First-principles data

[DD-RSH-CAM] CsKLi4SSe2 [P4/nmm, #129]: bandgap calculated with the DD-RSH-CAM functional = 4.45 eV
[r²SCAN] Mg20O26Ti7 [R3m, #160]: heat of formation = -2.8 eV atom⁻¹
[r2SCAN+rVV10] K2PbSnI2Cl4 [P21/c], (010) surface: surface energy = 0.2 J m-2
[r2SCAN+rVV10] BiMn5Pb4Te10 [C2/m, #12]: modulus of rigidity = 24 GPa, Young's modulus of elasticity = 63 GPa
[HSE] AgAlAs2Ca3Se2 [P2/m, #10]: heat of formation = -1.4 eV atom⁻¹
[r²SCAN] CaCl4Cs2 [P21/c, #14], NSP calculation: calculated energy band gap = 5.5 eV
[r²SCAN] Ru3W [P-6m2, #187]: heat of formation = 0.1 eV atom⁻¹
[r²SCAN] NdMnTi2O6 [P42/nmc], (210) surface: surface energy = 1.5 J m-2